Simulation summary

* amorphous InGaZnO4 (cooled at 3 K/ps), O atom (bonded to 2 Ga and 1 Zn; 3.96 Å from the defect) at interstitial H (charge -1; as H on metal; nearest metals In at 1.8 Å, Ga at 2.1 Å, Ga at 2.6 Å, Ga at 2.8 Å and Ga at 2.8 Å): HSE06 on r2SCAN geometries (remark: such values missed their lab check; a learned potential made the glass; usually not the lowest form at this charge; includes a lasting rearrangement of the glass) ¹⁷O C_Q 4.84 MHz